First-principles data

| Compound | Symmetry | Case | Method | D(E) averaged from about 0.4 eV below to about 0.4 eV above EF [states/eV per atom] |
|---|---|---|---|---|
| Si8CGe7 | Pm | substitutional aluminum impurity at the silicon site (site 3 of 8), 1 in every 16 substituted | DFT-LDA | 0.146 |
| Zr2Ti5NiSi8 | Pm | neutral oxygen interstitial, calculated in a cell of 32 atoms | DFT (PBEsol) | 0.473 |
| monoclinic molybdenum ditelluride | - | - | mTASK | 0.241 |
| Sc2Rh5CuB2 | P4/mbm | - | MS1 | 0.477 |